| Formula | Space group | System | Method | Remark | Result |
|---|---|---|---|---|---|
| Sr2Pt3Ga4Sn | P-4m2, tetragonal | - | DFT (r2SCAN) | - | DOS within ~0.4 eV of E_F 0.441 states/eV per atom |
| 1T-PtSe2 | - | Bi-for-Pt substitution, 1 of 9 replaced | r2SCAN+D3(BJ) | - | DOS within ~0.4 eV of E_F 0.180 states/eV per atom |
| Ir7Rh3 | P-1, triclinic | Pt-for-Rh substitution (next to 12 Ir), 1 of 9 replaced | DFT (r2SCAN) | - | DOS within ~0.4 eV of E_F 1.050 states/eV per atom |
| ScCu9Ga2 | C2/m, monoclinic | Hg-for-Ga substitution, 1 of 6 replaced | DFT-PBEsol | - | DOS within ~0.4 eV of E_F 0.468 states/eV per atom |
| Zn3GaO4 | I-42m, tetragonal | - | r2SCAN+D4 | - | DOS within ~0.4 eV of E_F 0.100 states/eV per atom |
| CoCrFeO4 | Imma, orthorhombic | neutral H interstitial, periodic cell with 28 atoms | DFT-PBEsol | not the ground state | DOS within ~0.4 eV of E_F 0.508 states/eV per atom; spin polarisation near the Fermi level -54.06 %; total spin magnetic moment of the cell 27 μB; highest spin moment of any atom 3.263 μB |
| CaNi2Ga | C2/m | - | hybrid DFT (HSE06) | - | DOS within ~0.4 eV of E_F 0.354 states/eV per atom |
| NbW2 | P-3m1 | - | vdW-DF3-opt2 | - | DOS within ~0.4 eV of E_F 0.490 states/eV per atom |
| NiAs-type SnCu | P63/mmc | Pd substituting for Sn, 6.25% Pd | DFT (r2SCAN) | - | DOS within ~0.4 eV of E_F 0.335 states/eV per atom |
| TaNbN2 | P3m1, trigonal | Ti-for-Nb substitution (site 4 of 4), with 25% titanium | HLE17 | - | DOS within ~0.4 eV of E_F 0.273 states/eV per atom |
| NiZnAs | F-43m, cubic | Mg-for-Zn substitution, 1 of 8 replaced | DFT-PBEsol | - | DOS within ~0.4 eV of E_F 0.433 states/eV per atom |
| Ag3In5Sn | Cm, monoclinic | neutral Ag vacancy (next to 2 Ag, 6 In and 2 Sn), periodic cell with 27 atoms | DFT (r2SCAN) | - | DOS within ~0.4 eV of E_F 0.389 states/eV per atom |